| formula | case | functional | remark | coadsorption energy of the two molecules prior to reaction (negative when bound) [eV] | energy of reaction between isolated reactants and isolated products [eV] | reaction energy from separated reactants to adsorbed products, before desorption [eV] | combined desorption energy of both gas-phase products [eV] |
|---|---|---|---|---|---|---|---|
| α-cristobalite SiO2(101) with single silanols (one OH per surface Si) at 4.9 per nm² | reaction O-Fe(C5H5)* + H2O + H2O → O-Fe(OH)* + CpH + H2O (co-reactant's ligand exchange; following O-H* + FeCp2 → O-Fe(C5H5)* + CpH; the grafted Fe is bonded to one O and one OH of the surface), slab model with a 1.63 nm² lateral cell | rev-vdW-DF2//r²SCAN+rVV10 | not checked against measurements | -1.34 | 0.26 | -1.61 | 1.86 |